{"compound": "LiAlC", "space_group": "Pnma", "method": "r2SCAN", "mass per unit volume [g/cm³]": 2.54, "energy relative to the most stable decomposition products [meV per atom]": -60, "E_coh [eV atom⁻¹]": 4.49}
{"compound": "SnMoO4F2", "space_group": "P-1, No. 2", "method": "r2SCAN+rVV10", "mass per unit volume [g/cm³]": 5.05, "energy relative to the most stable decomposition products [meV per atom]": 26, "E_coh [eV atom⁻¹]": 5.03}
{"compound": "Ti4Tc4Si7", "space_group": "I4/mmm", "method": "r2SCAN", "mass per unit volume [g/cm³]": 5.93, "energy relative to the most stable decomposition products [meV per atom]": 183, "E_coh [eV atom⁻¹]": 5.68, "Fermi-level density of states [per eV per atom]": 0.53}
{"compound": "CuHgSI", "space_group": "Pna21, No. 33", "method": "r2SCAN+rVV10", "mass per unit volume [g/cm³]": 6.81, "E_coh [eV atom⁻¹]": 2.62, "experiment": "CuHgSI (orthorhombic, low-temperature): density 6.71 g/cm³"}
{"compound": "Mg8SbP3N12", "space_group": "Cm, No. 8", "method": "r2SCAN+rVV10", "mass per unit volume [g/cm³]": 3.50, "energy relative to the most stable decomposition products [meV per atom]": 38, "E_coh [eV atom⁻¹]": 4.56}
{"compound": "InGa3Se5", "space_group": "P1, No. 1", "method": "r2SCAN", "mass per unit volume [g/cm³]": 4.79, "energy relative to the most stable decomposition products [meV per atom]": 32, "E_coh [eV atom⁻¹]": 3.29}
{"compound": "SrCa4Ni18", "space_group": "R3m", "method": "r2SCAN", "mass per unit volume [g/cm³]": 6.32, "energy relative to the most stable decomposition products [meV per atom]": 51, "E_coh [eV atom⁻¹]": 4.12, "Fermi-level density of states [per eV per atom]": 0.69}
{"compound": "SrBi2O2F4", "space_group": "I4/mmm", "method": "r2SCAN+rVV10", "mass per unit volume [g/cm³]": 7.40, "energy relative to the most stable decomposition products [meV per atom]": 22, "E_coh [eV atom⁻¹]": 4.56}
{"compound": "NaNi6In13", "space_group": "I-4m2, No. 119", "method": "r2SCAN", "mass per unit volume [g/cm³]": 7.96, "energy relative to the most stable decomposition products [meV per atom]": 59, "E_coh [eV atom⁻¹]": 3.16, "Fermi-level density of states [per eV per atom]": 0.37}
{"compound": "Ni13Pt11", "space_group": "I4/mmm, No. 139", "method": "r2SCAN", "mass per unit volume [g/cm³]": 15.49, "energy relative to the most stable decomposition products [meV per atom]": 2, "E_coh [eV atom⁻¹]": 5.25, "Fermi-level density of states [per eV per atom]": 0.89}
{"compound": "GdAg24AlRh6F48", "space_group": "P-1, No. 2", "method": "r2SCAN", "mass per unit volume [g/cm³]": 6.43, "energy relative to the most stable decomposition products [meV per atom]": 10, "E_coh [eV atom⁻¹]": 3.57}
{"compound": "Sc4GeN3", "space_group": "P63/mmc, No. 194", "method": "r2SCAN", "mass per unit volume [g/cm³]": 4.59, "energy relative to the most stable decomposition products [meV per atom]": 31, "E_coh [eV atom⁻¹]": 6.12, "Fermi-level density of states [per eV per atom]": 0.14}
{"compound": "SrBe4O5", "space_group": "Pmn21, No. 31", "method": "r2SCAN", "mass per unit volume [g/cm³]": 3.13, "energy relative to the most stable decomposition products [meV per atom]": 70, "E_coh [eV atom⁻¹]": 6.04}
{"compound": "Sr13YCu27PdO28", "space_group": "P1, No. 1", "method": "B3LYP", "mass per unit volume [g/cm³]": 5.27, "energy relative to the most stable decomposition products [meV per atom]": 28}
{"compound": "Y6Fe13Sn", "space_group": "I4/mcm, No. 140", "method": "r2SCAN", "mass per unit volume [g/cm³]": 6.23, "energy relative to the most stable decomposition products [meV per atom]": -21, "E_coh [eV atom⁻¹]": 4.58, "Fermi-level density of states [per eV per atom]": 0.46}
{"compound": "Cs2GeTeS2", "space_group": "C2/m, No. 12", "method": "r2SCAN+rVV10", "mass per unit volume [g/cm³]": 4.00, "energy relative to the most stable decomposition products [meV per atom]": 29, "E_coh [eV atom⁻¹]": 3.40}